1. hcp ruthenium (P63/mmc), +1.6% biaxial strain in (0001), no Poisson relaxation: DFT (r2SCAN) (remark: without LO-TO splitting) highest zone-center phonon 249 cm-1
2. ordered PtGeTe0.5Se0.5 (P21): DFT (r2SCAN) formation energy -0.5 eV/atom
3. RhCo4 (I4/m), at 16 GPa: vdW-DF2 volume 12 Å³/atom
4. Ni2IrV2Si4 (P3m1), -2% uniaxial deformation along [0001]: DFT (PBEsol) density of states within about 0.2 eV of the Fermi level 0.562 states/eV per atom, spin polarisation near the Fermi level 30.29 %, largest spin moment on one atom 0.637 μB, energy relative to the unstrained cell 3.722 meV/atom, uniaxial stress, positive in tension -4.015 GPa
5. LaNi2B2C (I4/mmm): optB86b-vdW density of states within about 0.4 eV of the Fermi level 0.352 states/eV per atom
6. TaZrCa2O6 (Fm-3m): AM05 volume 13 Å³/atom
7. anti-CdCl2-type cesium oxide, +3% biaxial strain in (0001), no Poisson relaxation: r2SCAN+D3(BJ) energy relative to the unstrained cell 5.700 meV/atom, mean in-plane stress, positive in tension 0.941 GPa
8. ordered RuGe0.5Si0.5 (P21), +2.4% (010) biaxial strain: PET-OMAD-S+D3(BJ) (machine-learned potential) volume 13 Å³/atom